## H interstitial at SiO2/polar GaN interfaces, 4.8 Å inside GaN from interface 2, where its N face (000-1) meets SiO2, charge +1 geometry bonded to 1 N, charge -1 geometry bonded to 3 Ga
HISS results
remark: one site in one model; shallow levels aren't counted
stable charge with the Fermi level at the VBM of GaN: 1 e
stable charge with the Fermi level at the CBM of GaN: -1 e

## a Ga vacancy near the interface of Al2O3 on GaN(0001), 0.8 Å into the GaN from interface 1, the Ga face, (0001), of GaN against Al2O3, at a site bonded to 3 N + 1 O
TASK results
remark: one site in one model; shallow levels aren't counted; the defect moves or rebonds away from this site; includes a wider rearrangement of the stack
stable charge with the Fermi level at the VBM of GaN: 3 e
stable charge with the Fermi level at the CBM of GaN: -3 e

## N vacancy near the heterointerface of Al0.25Ga0.75N grown pseudomorphically on GaN(0001), 4.1 Å into the Al0.25Ga0.75N from interface 2, the N face, (000-1), of GaN against Al0.25Ga0.75N, at a site bonded to 1 Al + 3 Ga
TASK results
remark: one site in one model; shallow levels aren't counted
stable charge with the Fermi level at the VBM of GaN: 1 e
stable charge with the Fermi level at the CBM of GaN: -1 e